First-principles data

r2SCAN+rVV10 gives the reaction C2H5* + H* → C2H6(g) (recombinative desorption) at two neighbouring top atoms (N-C2H5 and N-H) on GaN(000-1) surface with spectator H adatoms away from the reaction site (H on three top atoms in four, 1.05 nm² cell) a ZPE(separated products) − ZPE(initial state) of -0.15 eV.

optB86b-vdW predicts that a bilayer of GaSe-type Ga2SSe (Se-Ga-Ga-S from the bottom) on HfS2 midway between AbC AbbA and AbC BccB stacking (sites lettered from the bottom, anions in capitals, strained to a common lattice) (remark: not checked against measurements; sensitive to the choice of valence shells) has an energy relative to AbC AbbA stacking of 18.72 meV per unit cell and an interlayer spacing d (between the facing atomic planes) of 3.215 Å.

binary-encounter-Bethe (BEB) theory on Hartree-Fock orbitals with an ωB97M-V threshold predicts that gaseous InMe3 (name: trimethylindium (TMIn)) (remark: this method missed its lab check) has a total electron-impact ionization cross section at the peak of 13.6 Å².

DFT (PBEsol) gives the band of the bend of OH bonded to Hf and Si (one mode per cell) at the reacting site before the step O-HfBr3* + H2O → O-HfBr2(OH)* + HBr (earlier: HfBr4 binds at O-H and loses Br as HBr) on OH-terminated α-cristobalite SiO2(101) with 4.9 single Si-OH groups per nm² (1.6 nm² cell) (remark: not checked against measurements; rough, from few k-points) an infrared band strength per cell, summed over the two in-plane axes of 120 km/mol.

DFT (PBEsol) gives the band of the W-O stretch of O bonded to Hf and three W (the 2nd highest in wavenumber of 3 such; one mode per cell) at the reacting site after the step HfCl4 → HfCl3* + Cl* on W(110), with half a layer of O in threefold hollows (2×1) (1.1 nm² cell) (remark: such values missed their lab check in r2SCAN+rVV10; the product may have lower forms) an ω_harm of 520 cm^-1.

HSE06-D3(BJ)//r2SCAN+rVV10 gives the etch step CH3F(g) → CH3 (on 1 O) + F (on 1 Ge) (CH3F breaking its C-F bond) on bare rutile GeO2(110) (1.07 nm² cell) (remark: not checked against measurements; sensitive to the slab's thickness) an E(TS) − E(adsorbed reactants) of 1.71 eV, a ΔETS vs. isolated reactants of 1.01 eV and a backward barrier of 2.92 eV.

detailed balance with unit sticking on r2SCAN+rVV10//rev-vdW-DF2 predicts that Al(N(CH3)2)2(dmap) adsorbed on Al/Cu-terminated η2-CuAl(001) (axes b < c < a) (dmap: 1-dimethylamino-2-propoxide) (remark: the same calculation in rev-vdW-DF2 missed its lab check on binding energies) has a log10 k_des (s⁻¹) at 200 °C of -16.7, a log10 k_des (s⁻¹) at 300 °C of -9.9 and a log10 k_des (s⁻¹) at 400 °C of -5.3.

r2SCAN meta-GGA predicts that the Cl–vacancy complex (ClS–VZn) in zincblende zinc sulphide (charge -1) has an average net Bader charge of 3 sulfur atoms at a distance of 2.9 Å from the defect centre of -0.89 e, an average net Bader charge of 3 zinc atoms at a distance of 3.0 Å from the defect centre of 0.98 e, an average net Bader charge of 6 zinc atoms at a distance of 3.9 Å from the defect centre of 0.93 e and an average net Bader charge of 3 zinc atoms at a distance of 4.7 Å from the defect centre of 0.93 e.

r2SCAN meta-GGA predicts that Zn on Al's site near the interface of amorphous Al2O3 on amorphous InGaZn4O7 (0.9 Å into the amorphous Al2O3 from interface 2, at a site bonded to 5 O, Fermi level at the VBM of amorphous InGaZn4O7, against hcp Zn and fcc Al) (remark: one site in one model; not converged with the cell's size; not checked against measurements) has a ΔEf, charge state -1 of 5.77 eV.

HSE06 hybrid DFT gives an O vacancy with added 2 H near the interface of SiO2 on the polar faces of 4H-SiC (3.1 Å into the amorphous SiO2 from interface 1, the Si face, (0001), of 4H-SiC against SiO2) (remark: one site in one model) a total spin magnetic moment (q = +2) of 0.00 μ_B.

HSE06 on r2SCAN geometries predicts that an In atom (bonded to 5 O; 3.73 Å from the defect) at an O vacancy holding two H (charge +2; as one H on metal and a hydroxyl; the missing O was bonded to 2 In, 1 Ga and 1 Zn; nearest metals Zn at 2.0 Å, In at 2.2 Å, In at 2.3 Å, Ga at 2.5 Å and In at 3.4 Å) in a-In–Ga–Zn–O with cation ratio In:Ga:Zn = 1:2:1 (remark: such values missed their lab check, which had only other elements; a learned potential made the glass) has a C_Q(¹¹⁵In) of 434 MHz.

r2SCAN-D4//ωB97X-D3(BJ) predicts that the product complex of the gas-phase ligand exchange GeH2Cl2 + AlH3 → GeH3Cl + AlH2Cl (singlet) (remark: not checked against measurements) has a 298 K enthalpy referenced to the isolated reactants of -144.8 kJ mol⁻¹.